Calculated properties

crystal	case	functional	calculated widest gap in the density of states around EF [eV]	calculated ε(lowest unoccupied) − ε(highest occupied) [eV]
cubic spinel CdIn₂O₄	Co-on-In substitution, 1/8 substitution	N12-SX	2.722	2.722